DFT results

When BaSn2O5 (Pbam) is calculated with QSGW, the QSGW direct band gap is 5.32 eV.
When delafossite CuCoO2 is calculated with QSGW, the QSGW direct band gap is 3.18 eV.
When Ge1 O2 S4 Si4 (I-4m2) is calculated with QSGW, the QSGW direct band gap is 4.53 eV.
When brookite TiO2 is calculated with QSGW, the QSGW direct band gap is 4.78 eV. When it is measured, the band gap is 3.2 eV (brookite, approximate).